cubic AlScLa2Se6 in #225 was studied in revTPSS, where its mean electron effective mass equals 0.44 m_e. Within DFT (PBEsol), monoclinic Pb4K4As2SbP in #8 is found to have a mean electron effective mass of 0.35 m_e. Within PBEsol+D3, trigonal Mg5PbSe4Te2 in #156 is found to have a mean electron effective mass of 0.89 m_e. rhombohedral CdNiF6 in #148 (uniaxial strain ε = -2% along [0001]) was studied in HSE06 hybrid DFT, where its mean electron effective mass equals 2.89 m_e. orthorhombic Hg2Mg2CsAs3 in #47 was studied in TASK, where its mean electron effective mass equals 0.13 m_e. Within TASK, monoclinic PbFBr in #12 is found to have a mean electron effective mass of 0.71 m_e. orthorhombic Mg2SeS in #26 was studied in HLE17, where its mean electron effective mass equals 0.29 m_e. tetragonal TaAg2LiSe4 in #82 was studied in DFT (PBEsol) (remark: doubtful), where its mean electron effective mass equals 0.78 m_e. SrHgGeSe4 in Ama2 (at 2 GPa) was studied in HLE16, where its mean electron effective mass equals 0.61 m_e. monoclinic GaZnAgS3 in #8 ((001) plane strained biaxially by +2%, remaining dimensions unchanged) was studied in DFT (PBEsol), where its mean electron effective mass equals 0.13 m_e. Within DFT (PBEsol), cubic PAuF6 in #225 is found to have a mean electron effective mass of 0.65 m_e. trigonal Hf3TeS5 in #157 was studied in mTASK, where its mean electron effective mass equals 0.60 m_e. Within r2SCAN meta-GGA, hexagonal CuAgNa2Te2 in #187 is found to have a mean electron effective mass of 0.11 m_e. Within LDA (VWN), rhombohedral BiCaBaBr in #166 (uniaxial strain ε = -3% along [1-100]) is found to have a mean electron effective mass of 0.20 m_e. cubic RhCuRb2F6 in #225 was studied in HSE06 hybrid DFT, where its mean electron effective mass equals 0.98 m_e. monoclinic Cu2SiS3 (pressure: 10 GPa) was studied in DFT (PBEsol), where its mean electron effective mass equals 0.48 m_e.